Simulation summary

hexagonal gallium nitride, V_{N}–V_{Ga} pair, charge +2, spin 1, about Cs symmetry, nucleus: Ga with 4 N at 1.92 to 1.95 Å, 1.92 Å from the atom with the most spin, mean of 2 alike | DD-PBE0 on HSE06 geometries | nuclear quadrupole coupling constant (NQCC) of gallium-69: -11.0 MHz | N↑ − N↓ in the atom's Voronoi cell: -0.004 electrons
beta-gallium oxide (C2/m), Cu_{Ga}, charge -1, spin 1/2, on the Ga site with 6 O at a mean 2.00 Å, about C1 symmetry, nucleus: Ga with 4 O at 1.82 to 1.88 Å, 3.32 Å from the atom with the most spin, mean of 2 alike | r2SCAN on HSE06 geometries | nuclear quadrupole coupling constant (NQCC) of gallium-69: 16.4 MHz | N↑ − N↓ in the atom's Voronoi cell: 0.004 electrons
IGZO (P2/m), Co_{Ga}, Ga and Zn ordered in rows, charge +1, spin 3/2, about Cs symmetry, nucleus: Ga with 5 O at 1.86 to 2.14 Å, 3.32 Å from the atom with the most spin, mean of 2 alike | PBEsol on HSE06 geometries (remark: the ground state is unsure; the sign means little, as η is near 1) | nuclear quadrupole coupling constant (NQCC) of gallium-69: -9.18 MHz